{"compound": "TaCrP", "space_group": "P31m", "system": "neutral Cr vacancy, 27-atom cell", "method": "r²SCAN+rVV10", "remark": "doubtful", "density of states within about 0.4 eV of the Fermi energy [states/eV per atom]": 0.540, "degree of spin polarisation around E_F [%]": 5.85, "total spin moment m_s of the cell [Bohr magnetons]": 1.177, "maximum site-projected spin moment [Bohr magnetons]": 0.803}